Q: What does transition-state theory on r2SCAN+rVV10 give for bis(ethylbenzene)molybdenum adsorbed on a full inhibitor layer of butanal (bound by butanal → C4H8O*; 0.9 per nm²) on amorphous Si3N4 with 4.3 NH2 and 4.3 NH per nm² (1.16 nm² cell, gas at 10 Pa) (remark: not checked against measurements; crowded by its periodic images; one patch of a glass that a learned potential made; the slab has a lower form; with estimated vibrations)?
A: The log10 of the equilibrium fractional coverage by the intact molecule, ignoring reactions (250 °C) is -4.7.

Q: What does transition-state theory on HSE06-D3(BJ)//r2SCAN+rVV10 give for HfCl4 adsorbed on a full inhibitor layer of butanal (bound by butanal + H* → C4H9O*; 3.0 per nm²) on hydroxylated monoclinic ZrO2 (-111) surface with a bridging OH density of 4.5 nm⁻² (1.33 nm² slab cell, gas phase at 10 Pa) (remark: not checked against measurements; with estimated vibrations)?
A: The log10 of the equilibrium fractional coverage by the intact molecule, ignoring reactions (250 °C) is 0.0.